DFT results

| Crystal | Symmetry | Case | Functional | Remark | Result | experiment |
|---|---|---|---|---|---|---|
| La-Ag-In compound LaAgIn₅ | P4/mmm | - | HSE06 hybrid DFT | - | computed band gap 0.00 eV | - |
| InGa3AlSb5 | R3m | +1% biaxial strain in the (0001) plane | DFT (PBEsol) | - | volume 30.3 Å³/atom | - |
| Cr-Mn-Ni compound CrMn₂Ni | P4/mmm | - | PBEsol+SOC | doubtful | net magnetic moment 1.19 μB/atom | - |
| ZnGa₂SiAs₄ | I4̄2m | - | MACE-MPA-0 (machine-learned potential) | - | volume 23.0 Å³/atom | - |
| GaAlB₂N₄ | Pm | - | HSE06 hybrid DFT | - | computed smallest direct gap 5.485 eV | - |
| Ta-Fe-Ir-Zn compound TaFeIrZn | F4̄3m | - | MACE-MPA-0 (machine-learned potential) | - | longitudinal speed of sound in a polycrystal 4.687 km/s; transverse speed of sound in a polycrystal 2.205 km/s; elastic Debye temperature 304.7 K | - |
| lutetium yttrium oxide LuYO₃ | P2₁/m | keeping the LaYO₃ lattice | DFT (PBEsol) | - | lowest optical phonon at the zone centre (negative if imaginary) -52.54 cm⁻¹; mean electronic relative permittivity 3.558; long-wavelength refractive index (mean over directions) 1.886 | - |
| NbRu2RhAl2 | P4mm | - | SOGGA | - | density of states within about 0.2 eV of the Fermi level 0.497 states/eV per atom | - |
| TlCdPCl₆ | P312 | - | r2SCAN meta-GGA | - | density 3.527 g/cm³; mean distance to the nearest neighbour 2.542 Å; lattice constant a 6.573 Å; lattice constant c 7.052 Å; mean distance from the P site to its 6 nearest neighbours 2.436 Å | - |
| BaAu₂SiSe₄ | I222 | - | HSE06 hybrid DFT | - | computed band gap 1.65 eV | - |
| B2 TiAl | Pm-3m | - | r²SCAN+rVV10 | - | density of states within about 0.2 eV of the Fermi level 0.955 states/eV per atom; mean Fermi velocity 3.155 10⁵ m/s | - |
| TiMoCAs | P-6m2 | - | PET-OMat-S (machine-learned potential) | - | shear modulus (Hill average) 109.5 GPa; Young's modulus (Hill average) 276.7 GPa; elastic constant C11 312.4 GPa; elastic constant C12 127.7 GPa; elastic constant C13 138.8 GPa; elastic constant C33 322.9 GPa | - |
| CMo₂ | P3̄m1 | -0.75% (101̄0) biaxial strain | r²SCAN+rVV10 | - | density of states within about 0.2 eV of the Fermi level 0.452 states/eV per atom; mean Fermi velocity 6.657 10⁵ m/s; energy relative to the unstrained cell 2.592 meV/atom; mean in-plane stress, positive in tension -4.495 GPa | - |
| Ca2RuZn3 | R-3m | - | HSE06 hybrid DFT | - | density of states within about 0.4 eV of the Fermi level 0.397 states/eV per atom | - |
| CsRbKP | F-43m | - | DFT (PBEsol) | doubtful | static dielectric constant 26.2 | - |
| Fe-Pt-Ni compound Fe₂Pt₃Ni | C2/m | - | SOGGA11 | - | density of states within about 0.2 eV of the Fermi level 1.005 states/eV per atom; spin polarisation near the Fermi level -54.01 %; largest spin moment on one atom 3.020 μB | - |
| K2SrSnTe4 | I-42m | +1.5% uniaxial strain along [100], other dimensions held | HSE06 hybrid DFT | - | computed band gap 1.77 eV | - |
| YNbO4 | Cmcm | - | r2SCAN meta-GGA | - | density 4.190 g/cm³; mean distance to the nearest neighbour 1.908 Å; lattice constant a 6.124 Å; lattice constant b 8.952 Å; lattice constant c 7.108 Å; mean distance from the Y site to its 6 nearest neighbours 2.280 Å | YNbO4 (β-fergusonite, C2/c): density = 5.57 g/cm³ (calculated from cell) |
| LaSc₂H₃At₆ | Cm | - | BEEF-vdW | - | volume 30.2 Å³/atom | - |
| InGaAl₄P₂As₄ | Cm | - | HSE06 hybrid DFT | - | computed smallest direct gap 2.454 eV | - |
| Be₄Te₃Se | Amm2 | +3% (010) biaxial strain | AM05 | - | volume 22.6 Å³/atom | - |
| La-Y-Al compound LaYAl₂ | Amm2 | - | DFT (PBEsol) | without LO-TO splitting | highest zone-center phonon frequency 328 cm-1 | - |
| Nb3Zn | Pm-3m | on the lattice of Zr3Zn | PET-OMat-S (machine-learned potential) | without LO-TO splitting | highest zone-center phonon frequency 167 cm-1 | - |
| IrPdGe4 | P4/mmm | - | HSE06 hybrid DFT | without LO-TO splitting | highest zone-center phonon frequency 217 cm-1 | - |